ScPt₂Zn (space group I4/mmm)
functional: vdW-DF-cx
density of states within about 0.2 eV of the Fermi energy: 0.287 states/eV per atom
mean carrier speed at the Fermi energy: 7.436 10⁵ m/s

LiMoOsAl (space group F-43m)
functional: HSE12s
density of states within about 0.2 eV of the Fermi energy: 0.054 states/eV per atom

SrCuSi (space group P63/mmc)
functional: HISS
remark: doubtful: the average over energy may be far from the value at the Fermi level itself, and can even change the other way
density of states within about 0.2 eV of the Fermi energy: 0.369 states/eV per atom

Mn₃Cu (space group Pm-3m)
functional: DFT-r2SCAN
density of states within about 0.2 eV of the Fermi energy: 0.880 states/eV per atom
mean carrier speed at the Fermi energy: 3.015 10⁵ m/s
degree of spin polarisation around EF: -3.60 %
largest on-site spin moment: 3.227 Bohr magnetons

TiAl3-type Pd₃In
functional: rev-vdW-DF2
density of states within about 0.2 eV of the Fermi energy: 0.443 states/eV per atom
mean carrier speed at the Fermi energy: 5.991 10⁵ m/s

A15 V3Si (space group Pm-3n)
functional: DFT (LDA)
density of states within about 0.2 eV of the Fermi energy: 1.548 states/eV per atom

CaIrRhO₆ (space group P312)
functional: PBEsol+SOC
remark: doubtful
density of states within about 0.2 eV of the Fermi energy: 0.843 states/eV per atom
largest on-site spin moment: 0.236 Bohr magnetons
maximum absolute local orbital moment: 0.022 Bohr magnetons

CdAlB₄ (space group Immm), on the lattice of MgAlB4
functional: r2SCAN+D3(BJ)
density of states within about 0.2 eV of the Fermi energy: 0.121 states/eV per atom

Sc₃Se₂S (space group Immm), +2% uniaxial strain along [001]
functional: DFT (LDA)
density of states within about 0.2 eV of the Fermi energy: 0.512 states/eV per atom
strain energy: 2.364 meV per atom
tension-positive uniaxial stress: 2.069 GPa

CaMgYZn (space group P4mm)
functional: LAK
remark: doubtful
density of states within about 0.2 eV of the Fermi energy: 0.671 states/eV per atom

ordered Sn₀.₅Ge₀.₂₅Si₀.₂₅ (space group Fmm2), -1.5% biaxial strain in the (100) plane, other dimensions held
functional: DFT-r2SCAN
density of states within about 0.2 eV of the Fermi energy: 0.071 states/eV per atom
strain energy: 5.508 meV per atom
average in-plane stress (tensile positive): -1.965 GPa

Cu₄Si (space group Im-3m)
functional: DFT-r2SCAN
density of states within about 0.2 eV of the Fermi energy: 0.237 states/eV per atom